{"formula": "Mo2O11V2", "sg": "P1", "xc": "r2SCANh", "computed E_g^dir [eV]": 2.51, "density ρ [g cm⁻³]": 3.97, "decomposition energy (negative if stable) [meV atom⁻¹]": 21}
{"formula": "In5La3O12", "sg": "Ia-3d", "case": "wavelength: 213, thickness: 1200, diameter: 40, bias: 3, gap: HSE06, bands: semilocal", "xc": "HSE06, with r2SCAN's spin-orbit correction", "computed energy gap of the photodiode's absorbing layer [eV]": 3.69}
{"formula": "LaNbO4", "sg": "P2/c", "xc": "r²SCAN", "formation energy [eV atom⁻¹]": -3.42}
{"formula": "AsBr2Hf4N4", "sg": "P63/mmc", "xc": "r2SCAN+D4", "net spin moment [μB per atom]": 0.00}
{"formula": "O6WY2", "sg": "P2/c", "xc": "r²SCAN", "density ρ [g cm⁻³]": 6.79, "decomposition energy (negative if stable) [meV atom⁻¹]": -52, "crystal binding energy relative to isolated atoms [eV atom⁻¹]": 7.02, "experiment": "O6WY2 (P21/m): density = 6630 kg/m³"}
{"formula": "orthorhombic H6NO4P", "xc": "r2SCAN+rVV10", "formation energy [eV atom⁻¹]": -1.28, "experiment": "H6NO4P (I-42d): formation enthalpy = -346.75 kcal/mol (298 K)"}
{"formula": "AlO3V", "sg": "R3c", "case": "temperature: 600", "xc": "Boltzmann equation in the hybrid HSE06", "remark": "without scattering by spins", "directionally averaged HSE06 κ_L at 600 K [W m-1 K-1]": 7.5, "phonon thermal conductivity κ_ph in the direction where it is lowest, from the Boltzmann equation with HSE06 at 600 K [W m-1 K-1]": 7.40, "max/min LTC anisotropy at 600 K (DFT-HSE06 + BTE)": 1.02}
{"formula": "O4TaTi", "sg": "C2", "xc": "r2SCAN+U", "density ρ [g cm⁻³]": 7.09}
{"formula": "ilmenite-type ZnGeO3", "sg": "R-3", "case": "temperature: 300, grain: 20", "xc": "Boltzmann equation in r2SCAN", "direction-averaged lattice contribution to the thermal conductivity at 300 K from Boltzmann transport theory at the r2SCAN level [W m-1 K-1]": 9.88, "lowest directional κ_L at 300 K (r2SCAN, phonon BTE) [W m-1 K-1]": 7.29, "ratio of κ_L in the most conductive direction to that in the least conductive at 300 K (Boltzmann transport, r²SCAN)": 1.53, "average relative linewidth ⟨Γ/ω⟩ at 300 K from the r2SCAN phonon Boltzmann equation [%]": 1.76, "coherence fraction κ_C/(κ_P + κ_C) at 300 K from r2SCAN BTE calculations [%]": 3.70, "mean phonon thermal conductivity κ_ph at 300 K and 20 nm grain size calculated with the r2SCAN functional [W m-1 K-1]": 3.9}
{"formula": "Ag8Ba", "sg": "Cmcm", "xc": "r²SCAN", "lowest optical phonon frequency [1/cm]": 28, "highest Γ-point phonon frequency without LO–TO splitting [1/cm]": 192, "frequency of Ba vibrating in phase with its periodic images [1/cm]": 56}
{"formula": "Ag2GaO12Te2YZn2", "sg": "I41/acd", "xc": "r²SCAN", "density ρ [g cm⁻³]": 6.31, "decomposition energy (negative if stable) [meV atom⁻¹]": 49, "crystal binding energy relative to isolated atoms [eV atom⁻¹]": 4.27}
{"formula": "CuSbTeS", "sg": "Pnma", "xc": "HSE06", "formation energy [eV atom⁻¹]": -0.20}